LiAgGa2Se4 [I-4] by HISS -> longitudinal speed of sound in a polycrystal 3.957 km/s, transverse speed of sound in a polycrystal 2.067 km/s, elastic Debye temperature 239.0 K
Au1 Sb1 Sr2 [P4/mmm] by GGA-PBEsol -> longitudinal speed of sound in a polycrystal 3.216 km/s, transverse speed of sound in a polycrystal 1.797 km/s, elastic Debye temperature 193.1 K
BaAlGaSe4 [Ama2] by GGA-PBEsol -> longitudinal speed of sound in a polycrystal 3.372 km/s, transverse speed of sound in a polycrystal 1.909 km/s, elastic Debye temperature 208.1 K
Al4 Hf1 Nb1 [F$\bar{4}$3m] by PET-MAD-S 1.6 (machine-learned potential) -> longitudinal speed of sound in a polycrystal 6.445 km/s, transverse speed of sound in a polycrystal 3.977 km/s, elastic Debye temperature 515.4 K
KNa2Bi [Fm-3m], on the lattice of KNa2Sb by PET-OMat-S (machine-learned potential) -> longitudinal speed of sound in a polycrystal 2.997 km/s, transverse speed of sound in a polycrystal 1.729 km/s, elastic Debye temperature 184.4 K
In1 Pt1 Ta1 [F$\bar{4}$3m] by PET-OMat-S (machine-learned potential) -> longitudinal speed of sound in a polycrystal 4.170 km/s, transverse speed of sound in a polycrystal 2.052 km/s, elastic Debye temperature 250.7 K
I1 Li6 O5 P1 [F$\bar{4}$3m] by SevenNet-0+D3(BJ) (machine-learned potential) -> longitudinal speed of sound in a polycrystal 5.760 km/s, transverse speed of sound in a polycrystal 3.162 km/s, elastic Debye temperature 466.3 K
V2Rh [Fd-3m] by PET-OMat-S (machine-learned potential) -> longitudinal speed of sound in a polycrystal 6.191 km/s, transverse speed of sound in a polycrystal 3.390 km/s, elastic Debye temperature 472.6 K
La4 Ni1 Pt3 Si4 [C2] by GGA-PBEsol -> longitudinal speed of sound in a polycrystal 4.351 km/s, transverse speed of sound in a polycrystal 2.072 km/s, elastic Debye temperature 251.1 K
Al1 Ga3 P2 Sb2 [Pm] by PET-MAD-S 1.6 (machine-learned potential) -> longitudinal speed of sound in a polycrystal 4.973 km/s, transverse speed of sound in a polycrystal 2.899 km/s, elastic Debye temperature 330.3 K
Li2 Lu3 Na1 S6 [C2/m] by GGA-PBEsol -> longitudinal speed of sound in a polycrystal 4.324 km/s, transverse speed of sound in a polycrystal 2.568 km/s, elastic Debye temperature 314.0 K
Sr3BiBr3 [Pm-3m] by PET-MAD-S 1.6 (machine-learned potential) -> longitudinal speed of sound in a polycrystal 3.408 km/s, transverse speed of sound in a polycrystal 2.001 km/s, elastic Debye temperature 195.9 K